Calculated properties

amorphous In-Ga-Zn oxide (In:Ga:Zn = 1:4:1), O atom (bonded to 1 In, 2 Ga and 1 Zn; 3.81 Å from the defect) at an O vacancy (charge 0; the missing O was bonded to 3 Ga; nearest metals Ga at 2.2 Å, Ga at 2.3 Å, Ga at 2.3 Å, Zn at 2.8 Å and Ga at 3.1 Å) | r2SCAN (remark: such values missed their lab check; a learned potential made the glass; includes a lasting rearrangement of the glass) | ¹⁷O quadrupole coupling constant (C_Q): -2.30 MHz | asymmetry parameter η of the electric field gradient tensor: 0.73